Simulation summary

- the aqueous equilibrium [LaF3(H2O)5] ⇌ [LaF3(OH)(H2O)3]⁻ + H2O + H⁺: ωB97M-V/C-PCM//B3LYP-D4 with no outer waters and a literature proton hydration energy (remark: the same calculation in ωB97M-V/SMD missed its lab check) pKa value at 25 °C 12.9
- H⁺ release from aqueous [Ce(SO4)(H2O)7]⁺ to form dissolved [Ce(SO4)(OH)(H2O)6], ligand, in any protonation state: sulfate: r2SCAN-D4/SMD//B3LYP-D4 with 12 explicit outer waters (remark: the same calculation in ωB97M-V/SMD missed its lab check; the method's mean absolute error on like measurements is 2.6 log units; Ce's f orbital was held fixed, which can move it by several kJ/mol) pKa value at 25 °C 7.7
- aqueous H⁺ dissociation ([VO(O2)(OH)(H2O)3] = [VO(O2)(OH)2]⁻ + 2 H2O + H⁺), ligand, in any protonation state: peroxide: DLPNO-CCSD(T)/CBS//B3LYP-D4 plus ωB97M-V/SMD solvation with no outer waters and a literature proton hydration energy (remark: the same calculation in ωB97M-V/SMD missed its lab check; the method's mean absolute error on like measurements is 4.4 log units; a large T1 diagnostic) pKa value at 25 °C -2.9
- the aqueous equilibrium [MoO(OH)3(H2O)] ⇌ [MoO(OH)4]⁻ + H⁺: PBE0-D3(BJ)/SMD//B3LYP-D4 with 12 explicit outer waters (remark: the same calculation in ωB97M-V/SMD missed its lab check; the method's mean absolute error on like measurements is 2.2 log units) pKa value at 25 °C 3.8
- loss of H⁺ and H2O from [Sb(OH)(H2O)4]²⁺ to give [Sb(OH)2(H2O)2]⁺ in aqueous solution: LC-ωPBE-D3(BJ)/SMD//B3LYP-D4 with no outer waters and a literature proton hydration energy (remark: the same calculation in ωB97M-V/SMD missed its lab check; the method's mean absolute error on like measurements is 4.1 log units) pKa value at 25 °C -8.1
- loss of H⁺ from [TiF(OH)(H2O)4]²⁺ to form [TiOF(H2O)4]⁺ in aqueous solution: r2SCAN-D4/SMD//B3LYP-D4 with 12 explicit outer waters (remark: the same calculation in ωB97M-V/SMD missed its lab check; the method's mean absolute error on like measurements is 2.6 log units; a structure keeps a stray imaginary mode) pKa value at 25 °C 0.4
- aqueous-phase conversion of [WO2F3(H2O)]⁻ to [WO2F3(OH)]²⁻ with release of H⁺: ωB97M-V/SMD//B3LYP-D4 with 12 explicit outer waters (remark: this method missed its lab check; the method's mean absolute error on like measurements is 1.6 log units) pKa value at 25 °C 5.7, standard Gibbs free energy of reaction at 25 °C 32.7 kJ/mol
- loss of H⁺ from [Ni(NH2OH)(H2O)5]²⁺ to form [Ni(NH2O)(H2O)5]⁺ in aqueous solution, ligand, in any protonation state: hydroxylamine: PBE0-D3(BJ)/SMD//B3LYP-D4 with 12 explicit outer waters (remark: the same calculation in ωB97M-V/SMD missed its lab check; the method's mean absolute error on like measurements is 2.2 log units) pKa value at 25 °C 4.9
- H⁺ release from aqueous [PbCl(H2O)3]⁺ to form dissolved [PbCl(OH)(H2O)2]: PBE0-D3(BJ)/SMD//B3LYP-D4 with no outer waters and a literature proton hydration energy (remark: the same calculation in ωB97M-V/SMD missed its lab check; the method's mean absolute error on like measurements is 4.1 log units) pKa value at 25 °C 9.4
- aqueous dissociation ([Sn(NH3)(H2O)5]^2+ = [Sn(NH3)(OH)(H2O)2]^+ + 2 H2O + H^+): PBE0-D3(BJ)/SMD//B3LYP-D4 with 12 explicit outer waters (remark: the same calculation in ωB97M-V/SMD missed its lab check; the method's mean absolute error on like measurements is 2.2 log units) pKa value at 25 °C -1.4
- the aqueous equilibrium C3H4N2 ⇌ C3H3N2⁻ + H⁺, ligand, in any protonation state: pyrazole: LC-ωPBE-D3(BJ)/SMD//B3LYP-D4 with no outer waters and a literature proton hydration energy (remark: the same calculation in ωB97M-V/SMD missed its lab check; the method's mean absolute error on like measurements is 3.8 log units) pKa value at 25 °C 22.3
- reaction [VOF(OH)(H2O)3]⁺ ⇌ [VOF(OH)2] + 2 H2O + H⁺ in aqueous solution: PBE0-D3(BJ)/SMD//B3LYP-D4 with 12 explicit outer waters (remark: the same calculation in ωB97M-V/SMD missed its lab check; the method's mean absolute error on like measurements is 2.2 log units; a species often fell apart among outer waters) pKa value at 25 °C -5.0
- loss of H⁺ and H2O from [Fe(C3H3O4)(H2O)5]²⁺ to give [Fe(C3H2O4)(H2O)4]⁺ in aqueous solution, ligand, in any protonation state: malonate: PBE0-D3(BJ)/SMD//B3LYP-D4 with no outer waters and a literature proton hydration energy (remark: the same calculation in ωB97M-V/SMD missed its lab check; the method's mean absolute error on like measurements is 4.1 log units) pKa value at 25 °C -4.8
- the aqueous equilibrium [MoO2F(OH)(H2O)2] ⇌ [MoO3F(H2O)2]⁻ + H⁺: r2SCAN-D4/SMD//B3LYP-D4 with 12 explicit outer waters (remark: the same calculation in ωB97M-V/SMD missed its lab check; the method's mean absolute error on like measurements is 2.6 log units) pKa value at 25 °C 2.0
- loss of H⁺ from [WO(OH)2(H2O)3]²⁺ to form [WO2(OH)(H2O)3]⁺ in aqueous solution: ωB97M-V/C-PCM//B3LYP-D4 with no outer waters and a literature proton hydration energy (remark: the same calculation in ωB97M-V/SMD missed its lab check) pKa value at 25 °C -20.8
- deprotonation of [VOF3(H2O)2] to [VOF3(OH)(H2O)]⁻ and H⁺ in aqueous solution: ωB97M-V/SMD//B3LYP-D4 with 12 explicit outer waters plus a DLPNO-CCSD(T) correction found without them (remark: the same calculation in ωB97M-V/SMD missed its lab check; the method's mean absolute error on like measurements is 1.9 log units) pKa value at 25 °C 2.9
- aqueous equilibrium [Ce(C3H3O4)(H2O)7]²⁺ + H2O ⇌ [Ce(C3H2O4)(H2O)8]⁺ + H⁺, ligand, in any protonation state: malonate: ωB97M-V/SMD//B3LYP-D4 with no outer waters and a literature proton hydration energy (remark: this method missed its lab check; the method's mean absolute error on like measurements is 4.1 log units) pKa value at 25 °C 2.2, standard Gibbs free energy of reaction at 25 °C 12.7 kJ/mol
- loss of H⁺ from [Al(NO3)(H2O)5]²⁺ to form [Al(NO3)(OH)(H2O)4]⁺ in aqueous solution, ligand, in any protonation state: nitrate: r2SCAN-D4/SMD//B3LYP-D4 with 12 explicit outer waters (remark: the same calculation in ωB97M-V/SMD missed its lab check; the method's mean absolute error on like measurements is 2.6 log units) pKa value at 25 °C 2.9
- aqueous-phase conversion of [TaF4(OH)2]⁻ to [TaOF4(OH)]²⁻ with release of H⁺: ωB97M-V/SMD//B3LYP-D4 with no outer waters and a literature proton hydration energy (remark: this method missed its lab check; the method's mean absolute error on like measurements is 4.1 log units) pKa value at 25 °C 8.7, standard Gibbs free energy of reaction at 25 °C 49.5 kJ/mol
- deprotonation of [TiO(C3H2O4)(H2O)3] to [Ti(C3H2O4)(OH)3(H2O)]⁻ and H⁺ in aqueous solution, ligand, in any protonation state: malonate: r2SCAN-D4/SMD//B3LYP-D4 with 12 explicit outer waters (remark: the same calculation in ωB97M-V/SMD missed its lab check; the method's mean absolute error on like measurements is 2.6 log units) pKa value at 25 °C 1.0
- loss of H⁺ and H2O from [Co(C2H8N2)(H2O)4]²⁺ to give [Co(C2H8N2)(OH)(H2O)2]⁺ in aqueous solution, ligand, in any protonation state: ethylenediamine: ωB97M-V/SMD//B3LYP-D4 with no outer waters and a literature proton hydration energy (remark: this method missed its lab check; the method's mean absolute error on like measurements is 4.1 log units) pKa value at 25 °C 10.1, standard Gibbs free energy of reaction at 25 °C 57.8 kJ/mol
- protolysis of C4H5O6⁻ in water (C4H5O6⁻ ⇌ C4H4O6²⁻ + H⁺), ligand, in any protonation state: L-tartrate: ωB97M-V/SMD//B3LYP-D4 with 12 explicit outer waters (remark: the method's mean absolute error on like measurements is 1.1 log units) pKa value at 25 °C 4.5, standard Gibbs free energy of reaction at 25 °C 25.8 kJ/mol
- the aqueous equilibrium [Fe(C6H5O2)(H2O)4]²⁺ ⇌ [Fe(C6H4O2)(H2O)4]⁺ + H⁺, ligand, in any protonation state: catecholate: LC-ωPBE-D3(BJ)/SMD//B3LYP-D4 with no outer waters and a literature proton hydration energy (remark: the same calculation in ωB97M-V/SMD missed its lab check; the method's mean absolute error on like measurements is 4.1 log units; a ligand is largely a radical, so the oxidation state is only formal) pKa value at 25 °C -4.8
- the aqueous equilibrium [Cu(C3H2O4)(H2O)3] ⇌ [Cu(C3H2O4)(OH)(H2O)2]⁻ + H⁺, ligand, in any protonation state: malonate: ωB97M-V/SMD//B3LYP-D4 with 12 explicit outer waters (remark: this method missed its lab check; the method's mean absolute error on like measurements is 1.6 log units) pKa value at 25 °C 9.6, standard Gibbs free energy of reaction at 25 °C 54.6 kJ/mol
- acid ionization C2H5N4⁺(aq) ⇌ H⁺(aq) + C2H4N4(aq), ligand, in any protonation state: 3-amino-1,2,4-triazole: ωB97M-V/SMD//B3LYP-D4 with no outer waters and a literature proton hydration energy (remark: this method missed its lab check; the method's mean absolute error on like measurements is 3.0 log units) pKa value at 25 °C 2.2, standard Gibbs free energy of reaction at 25 °C 12.7 kJ/mol
- the aqueous equilibrium [Ge(C2H3O2)(OH)3(H2O)] ⇌ [Ge(C2H3O2)(OH)4]⁻ + H⁺, ligand, in any protonation state: acetate: PBE0-D3(BJ)/SMD//B3LYP-D4 with no outer waters and a literature proton hydration energy (remark: the same calculation in ωB97M-V/SMD missed its lab check; the method's mean absolute error on like measurements is 4.1 log units) pKa value at 25 °C 2.2
- deprotonation of [Ni(C6H6O7)(H2O)3] to [Ni(C6H5O7)(H2O)3]⁻ and H⁺ in aqueous solution, ligand, in any protonation state: citrate: ωB97M-V/SMD//B3LYP-D4 with no outer waters and a literature proton hydration energy (remark: this method missed its lab check; the method's mean absolute error on like measurements is 4.1 log units) pKa value at 25 °C 2.3, standard Gibbs free energy of reaction at 25 °C 13.3 kJ/mol
- deprotonation of [SnF3(OH)(H2O)2] to [SnF3(OH)2(H2O)]⁻ and H⁺ in aqueous solution: PBE0-D3(BJ)/SMD//B3LYP-D4 with 12 explicit outer waters (remark: the same calculation in ωB97M-V/SMD missed its lab check; the method's mean absolute error on like measurements is 2.2 log units) pKa value at 25 °C 3.9
- the aqueous equilibrium [Zr(OH)2(H2O)6]²⁺ ⇌ [Zr(OH)3(H2O)3]⁺ + 2 H2O + H⁺: PBE0-D3(BJ)/SMD//B3LYP-D4 with no outer waters and a literature proton hydration energy (remark: the same calculation in ωB97M-V/SMD missed its lab check; the method's mean absolute error on like measurements is 4.1 log units) pKa value at 25 °C -4.9
- deprotonation of [WO2(C3H3O4)(OH)(H2O)] to [WO2(C3H2O4)(OH)(H2O)]⁻ and H⁺ in aqueous solution, ligand, in any protonation state: malonate: PBE0-D3(BJ)/SMD//B3LYP-D4 with 12 explicit outer waters (remark: the same calculation in ωB97M-V/SMD missed its lab check; the method's mean absolute error on like measurements is 2.2 log units) pKa value at 25 °C -1.9
- deprotonation of [NbO(OH)3(H2O)2] to [NbO(OH)4(H2O)]⁻ and H⁺ in aqueous solution: PBE0-D3(BJ)/SMD//B3LYP-D4 with no outer waters and a literature proton hydration energy (remark: the same calculation in ωB97M-V/SMD missed its lab check; the method's mean absolute error on like measurements is 4.1 log units) pKa value at 25 °C 8.7
- deprotonation of [Hg(OH)2(H2O)] to [Hg(OH)3]⁻ and H⁺ in aqueous solution: ωB97M-V/SMD//B3LYP-D4 with 12 explicit outer waters plus a DLPNO-CCSD(T) correction found without them (remark: the same calculation in ωB97M-V/SMD missed its lab check; the method's mean absolute error on like measurements is 1.9 log units) pKa value at 25 °C 14.7